DFT results

| Formula | Symmetry | Case | Theory | Remark | Result |
|---|---|---|---|---|---|
| TaMoN2 | P3m1 | - | GGA-PBEsol | - | formation energy -0.9 eV per atom |
| ordered Nb0.25Ta0.75O2 | Immm | - | GGA-PBEsol | - | mean atomic volume 12 Å³ per atom |
| GeSiO4 | Cmmm | +2% uniaxial strain along [001] | rigid-ion Morse (force field) | without LO-TO splitting | maximum zone-center phonon frequency (no LO-TO splitting) 996 cm⁻¹ |
| kotoite (Mg3B2O6) | - | biaxial ε∥ = -1.5%, (010) plane | GGA-PBEsol | - | ΔE vs. the undeformed cell 4.636 meV/atom; mean in-plane normal stress in the tension-positive convention -5.060 GPa |
| Mg3Au3GaSb | R3m | in the Ag3Au3GaSb lattice | GGA-PBEsol | - | density of states within about 0.2 eV of the Fermi energy 0.295 states/eV per atom |
| RbLi4La | P6/mmm | - | MACE-MPA-0 (machine-learned potential) | doubtful: it relaxed to a cell whose proportions differ from the given one's by over 8% | lowest optical-branch frequency at the BZ center (negative for an imaginary mode) 22.53 cm⁻¹ |
| Mg2Cd2SiGeO8 | Imm2 | - | MACE-MPA-0 (machine-learned potential) | - | bulk elastic modulus 157 GPa |
| TiTaRu2 | P4/mmm | - | PET-MAD-S 1.6 (machine-learned potential) | - | arithmetic mean of the Voigt and Reuss shear moduli 77.35 GPa; aggregate Young's modulus Y (VRH) 200.1 GPa; elastic stiffness coefficient c11 254.2 GPa; elastic stiffness coefficient c12 108.9 GPa; elastic stiffness coefficient c13 121.8 GPa; elastic stiffness coefficient c33 241.6 GPa |
| Sc2GaAlO6 | P-6m2 | at 4 GPa | GGA-PBE | - | computed energy band gap 3.5 eV |
| W3AlC2 | P63/mmc | - | GGA-PBE | - | mean atomic volume 13 Å³ per atom |
| SnGeSi12 | R3m | biaxial ε∥ = +0.75%, (0001) plane | PET-MAD-S 1.6 (machine-learned potential) | - | ΔE vs. the undeformed cell 1.409 meV/atom; mean in-plane normal stress in the tension-positive convention 1.367 GPa |
| B1 AlP | - | - | WC | - | mean atomic volume 16 Å³ per atom |
| ZrSiC2 | P3m1 | - | GGA-PBE | - | formation energy -0.1 eV per atom |
| Ge2MnS4 | - | nanosheet | rev-vdW-DF2 | - | largest local magnetic moment (spin contribution) 2.713 μB |
| Cu3Mg2CdSb4 | P-42m | at 8 GPa | GGA-PBEsol | - | computed energy band gap 0.0 eV |
| CaZnSeTe | R3m | - | vdW-DF-cx | without LO-TO splitting | maximum zone-center phonon frequency (no LO-TO splitting) 237 cm⁻¹ |
| ordered Nb0.5Ta0.5Al2 | Imma | - | DFT-LDA | - | density of states within about 0.4 eV of the Fermi energy 0.411 states/eV per atom |
| CSi5 | P3m1 | - | GGA-PBE | - | density of states within about 0.2 eV of the Fermi energy 0.098 states/eV per atom; arithmetic mean of the Voigt and Reuss shear moduli 62.73 GPa; aggregate Young's modulus Y (VRH) 155.2 GPa; elastic stiffness coefficient c11 164.0 GPa; elastic stiffness coefficient c12 51.01 GPa; elastic stiffness coefficient c13 53.70 GPa |
| CSi5N8 | F-43m | - | PET-OMAD-S (machine-learned potential) | - | arithmetic mean of the Voigt and Reuss shear moduli 179.1 GPa; aggregate Young's modulus Y (VRH) 451.3 GPa; elastic stiffness coefficient c11 567.0 GPa; elastic stiffness coefficient c12 186.3 GPa; elastic stiffness coefficient c44 172.0 GPa; Poisson's ratio νH in the Hill approximation 0.260 |
| CaCd2P2 | P-3m1 | biaxial ε∥ = -2%, (0001) plane | GGA-PBEsol | - | effective mass of electrons 0.11 m₀ |
| MnFeAl2 | P4/mmm | -1.5% uniaxial strain along [100], other dimensions held | GGA-PBE | - | density of states within about 0.2 eV of the Fermi energy 0.778 states/eV per atom; average electron speed at the Fermi level 2.717 10⁵ m/s; spin polarization near EF -59.98 %; largest local magnetic moment (spin contribution) 2.189 μB |
| MnVP2 | P-3m1 | - | WC | - | net magnetic moment μ 0.3 μB per atom |
| Bi2FeAlO6 | R3 | - | RPBE | not the ground state | largest local magnetic moment (spin contribution) 3.745 μB |
| WO3 | P4/nmm | - | GGA-PBE | - | lowest optical-branch frequency at the BZ center (negative for an imaginary mode) -162.5 cm⁻¹ |